Simulation summary

Within PBEsol + Boltzmann transport with a constant mean free path, CuSe [Cmcm] (r2SCAN structure, axes a < b < c) (remark: not checked against measurements) is found to have a three-axis average of the transverse orbital MR at a field-mean free path product of 100 T nm of 0.92 %, a three-axis average of the transverse orbital MR at a field-mean free path product of 1000 T nm of 31 %, an orbital LMR at B × MFP = 100 T nm (mean of three axes) of 0.48 % and an orbital LMR at B × MFP = 1000 T nm (mean of three axes) of 6.6 %.
Cu2Al3 [P-3m1] (r2SCAN structure) was studied in HSE06 + Boltzmann transport with a constant mean free path (remark: not checked against measurements), where its three-axis average of the transverse orbital MR at a field-mean free path product of 100 T nm equals 0.99 %, its three-axis average of the transverse orbital MR at a field-mean free path product of 1000 T nm equals 28 %, its orbital LMR at B × MFP = 100 T nm (mean of three axes) equals 0.52 % and its orbital LMR at B × MFP = 1000 T nm (mean of three axes) equals 16 %.
Within HSE06 + Boltzmann transport with a constant mean free path, Hg$_2$Rh [P4/mmm, no. 123] (r2SCAN-relaxed structure) (remark: not checked against measurements) is found to have a three-axis average of the transverse orbital MR at a field-mean free path product of 100 T nm of 0.84 %, a three-axis average of the transverse orbital MR at a field-mean free path product of 1000 T nm of 23 %, an orbital LMR at B × MFP = 100 T nm (mean of three axes) of 0.25 % and an orbital LMR at B × MFP = 1000 T nm (mean of three axes) of 7.8 %.
half-Heusler MgNiBi [F-43m] (r2SCAN structure) was studied in r2SCAN + spin-orbit coupling + Boltzmann transport with a constant mean free path (remark: not checked against measurements), where its three-axis average of the transverse orbital MR at a field-mean free path product of 100 T nm equals 0.45 %, its three-axis average of the transverse orbital MR at a field-mean free path product of 1000 T nm equals 17 %, its orbital LMR at B × MFP = 100 T nm (mean of three axes) equals 0.33 % and its orbital LMR at B × MFP = 1000 T nm (mean of three axes) equals 8.8 %.